Calculated properties

| Crystal | Symmetry | Functional | Remark | Enthalpy of formation [eV atom⁻¹] |
|---|---|---|---|---|
| AgNCO | R-3, #148 | LDA | - | 0.21 |
| RuCo2Ni3Al6 | P2/m | GGA-PBEsol | - | -0.65 |
| Pd5Zn2Si | Pbam | r2SCAN+D3(BJ) | doubtful: it includes the strain energy of another functional's geometry | -0.62 |
| Cs2AgCl7 | I4/mmm, #139 | r²SCAN | - | -1.18 |